monoclinic CaMnP2 (space group P21/m) was studied in r2SCAN, where its magnetic moment equals 0.0 μB/atom.
Within GW (G0W0 from r2SCAN), rhombohedral (H3O)2KAl3F12 (space group R-3m) is found to have a calculated band gap of 12.5 eV.
cubic AlBF6 (space group Fm-3m) was studied in PBE, where its K_0 equals 143 GPa.
Within r2SCAN, tetragonal LaYNb2O8 (space group I-4) is found to have a density of 5.66 g cm⁻³, a signed distance to the hull of all other phases (positive above) of 16 meV per atom and an E_coh of 7.06 eV per atom.